Calculated properties

amorphous Al2O3 with 7.2×10¹⁴ OH/cm², inhibitor layer of pivalic acid (bound by tBuCOOH + OH* → C5H9O2* + H2O), 1.11 nm² cell / rev-vdW-DF2//r2SCAN+rVV10 (remark: r2SCAN+rVV10 missed its lab check on layers' densities and losses; one patch of a glass that a learned potential made; the slab has a lower form) / stepwise reaction energy per added molecule for a coverage increase from 0 to 0.9 molecules/nm²: -0.84 eV / stepwise reaction energy per added molecule for a coverage increase from 0.9 to 1.8 molecules/nm²: -0.63 eV / stepwise reaction energy per added molecule for a coverage increase from 1.8 to 2.7 molecules/nm²: -0.38 eV / stepwise reaction energy per added molecule for a coverage increase from 2.7 to 3.6 molecules/nm²: -0.04 eV / stepwise reaction energy per added molecule for a coverage increase from 3.6 to 4.5 molecules/nm²: 2.33 eV
bare Mo(110), inhibitor layer of C6H6 (bound by C6H6 → C6H5* + ½ H2), 1.54 nm² cell / rev-vdW-DF2//r2SCAN+rVV10 (remark: r2SCAN+rVV10 missed its lab check on layers' densities and losses) / stepwise reaction energy per added molecule for a coverage increase from 0 to 0.7 molecules/nm²: -1.82 eV / stepwise reaction energy per added molecule for a coverage increase from 0.7 to 1.3 molecules/nm²: -1.79 eV / stepwise reaction energy per added molecule for a coverage increase from 1.3 to 2 molecules/nm²: -1.53 eV / stepwise reaction energy per added molecule for a coverage increase from 2 to 2.6 molecules/nm²: -1.38 eV / stepwise reaction energy per added molecule for a coverage increase from 2.6 to 3.3 molecules/nm²: 1.01 eV
bare Cu(111), ordered monolayer of the phosphonic acid C12H27O3P (R-PO(OH)2 → RPO3* + H2, R = dodecyl) / r2SCAN+rVV10 on rev-vdW-DF2 geometries (remark: not checked against measurements; a small difference, which magnifies errors) / energy change per molecule added on taking the packing density from 3.64 to 4.55 per nm² (negative if energy is released): -3.3 eV
amorphous Si3N4 with 4.3 NH2 and 4.3 NH per nm², inhibitor layer of pyrrole (bound by pyrrole → C4H4N* + H*, opening a bond of the surface), 1.16 nm² cell / rev-vdW-DF2//r2SCAN+rVV10 (remark: r2SCAN+rVV10 missed its lab check on layers' densities and losses; one patch of a glass that a learned potential made; sensitive to the site; the slab has a lower form; this layer may not form) / stepwise reaction energy per added molecule for a coverage increase from 0 to 0.9 molecules/nm²: -1.89 eV
clean Ta(110), ordered monolayer of the thiol C4H10S (R-SH → RS* + ½ H2, R = butyl) / r2SCAN+rVV10 on rev-vdW-DF2 geometries (remark: not checked against measurements; a small difference, which magnifies errors) / energy change per molecule added on taking the packing density from 3.72 to 4.35 per nm² (negative if energy is released): -2.8 eV / energy change per molecule added on taking the packing density from 4.35 to 5.21 per nm² (negative if energy is released): -2.3 eV
amorphous InGaZnO4 with 6.9×10¹⁴ OH/cm², inhibitor layer of butanethiol (bound by BuSH + OH* → C4H9S* + H2O), 1.16 nm² cell / optB88-vdW//r2SCAN+rVV10 (remark: r2SCAN+rVV10 missed its lab check on layers' densities and losses; one patch of a glass that a learned potential made; the slab has a lower form) / stepwise reaction energy per added molecule for a coverage increase from 0 to 0.9 molecules/nm²: -0.90 eV / stepwise reaction energy per added molecule for a coverage increase from 0.9 to 1.7 molecules/nm²: -0.69 eV / stepwise reaction energy per added molecule for a coverage increase from 1.7 to 2.6 molecules/nm²: -0.68 eV / stepwise reaction energy per added molecule for a coverage increase from 2.6 to 3.4 molecules/nm²: -0.70 eV / stepwise reaction energy per added molecule for a coverage increase from 3.4 to 4.3 molecules/nm²: -0.40 eV / stepwise reaction energy per added molecule for a coverage increase from 4.3 to 5.2 molecules/nm²: -0.28 eV
clean W(110), ordered monolayer of the carboxylic acid C12H24O3 (R-COOH → RCOO* + ½ H2, R = 11-hydroxyundecyl) / optB88-vdW on rev-vdW-DF2 geometries (remark: not checked against measurements; a small difference, which magnifies errors) / energy change per molecule added on taking the packing density from 4.04 to 4.72 per nm² (negative if energy is released): -4.1 eV
bare anatase TiO2(101), ordered monolayer of the phosphonic acid C10H6F17O3P (R-PO(OH)2 → RPO3H* + H*, R = 1H,1H,2H,2H-perfluorodecyl, H* on a surface anion) / r2SCAN+rVV10 on rev-vdW-DF2 geometries (remark: not checked against measurements; a small difference, which magnifies errors) / energy change per molecule added on taking the packing density from 2.07 to 2.58 per nm² (negative if energy is released): -4.1 eV / energy change per molecule added on taking the packing density from 2.58 to 3.45 per nm² (negative if energy is released): -2.7 eV